Within r²SCAN+rVV10//rev-vdW-DF2, *RuH2(PF3)4 decomposition to *RuH2(PF3)3 + *PF3 over the Al-terminated (100) facet of RuAl already covered by 13.6 H adatoms per nm² (A = 1.61 nm²) (remark: the same calculation in rev-vdW-DF2 missed its lab check on clean surfaces' barriers; any barrier to entering the layer is left out; only an estimate, as no saddle converged) is found to have a transition-state energy referenced to the vapour-phase reactant of -0.76 eV.